Simulation summary

Compound & Space group & System & Method & Result \\
\hline
NiAu3 & P4/mmm, tetragonal & under biaxial strain of -4.5% in the (001) plane, other dimensions fixed & DFT (PBEsol) & electronic density of states near the Fermi level (within about 0.2 eV) 0.480 states/eV per atom; average band velocity magnitude at EF 6.202 10⁵ m/s; strain energy 84.53 meV/atom; mean in-plane stress σ∥ (positive = tensile) -22.27 GPa \\
NaLiO & Cmmm, orthorhombic & - & HISS & Γ-point frequency of the computational cell's topmost phonon branch 649.4 1/cm \\
VSi5C6 & P3m1, trigonal & - & DFT (PBEsol) & electronic density of states near the Fermi level (within about 0.4 eV) 0.191 states/eV per atom; spin polarisation near the Fermi level 12.42 %; G_Hill 143.3 GPa; Hill Young's modulus EH 352.3 GPa; elastic constant C11 459.0 GPa; elastic constant C12 119.6 GPa \\
Mo2Pd5Ir & Amm2, orthorhombic & shear strain of +2.25% between the [100] and [001] directions & DFT (PBEsol) & calculated E_gap 0.00 eV \\